* lanthanum copper iridium phosphide (LaCuIrP2) (space group I-4m2, #119): DFT-PBEsol volume 16 Å³ per atom
* tungsten titanium carbide (WTiC2) (space group R-3m, #166): hybrid DFT (HSE06) volume 10 Å³ per atom